Computed values

At the HSE06//r2SCAN+rVV10 level, initially bare anatase TiO2(101), after replacing 2.6 O per nm² by S (periodic surface cell, 1.16 nm² in area) shows a valence band edge of the top half of the slab, referenced to the vacuum level of -7.25 eV and a LUMO level of the upper half of the slab relative to vacuum of -5.02 eV.
At the PBE0-D3(BJ)//ωB97X-D3(BJ) level, the gas-phase dissociation AlMe(tBu) → AlMe + tBu (remark: not checked against measurements) shows a BDE at 0 K of 1.35 eV.
At the rev-vdW-DF2//r2SCAN+rVV10 level, the reaction N2(g) → N2* (addition to dangling bonds; one N atom bonds to each site) at two neighbouring atoms of a step's edge (bare Si and bare Si) on stepped 4H-SiC(000-1) surface with bilayer steps, H-terminated except at the reaction site (slab model with a 2.62 nm² lateral cell) (remark: not checked against measurements; a structure isn't fully relaxed; its electronic state is in doubt) shows a pre-reaction adsorption energy, negative when bound of -0.12 eV and a ΔE_rxn from the separated reactants to the product of -0.66 eV.
At the CCSD(T)//ωB97X-D3(BJ) level, the gas-phase electron-impact dissociative ionization e + RuF2 → RuF⁺ + F + 2e (remark: not checked against measurements) shows a thermochemical onset at 0 K of 13.48 eV.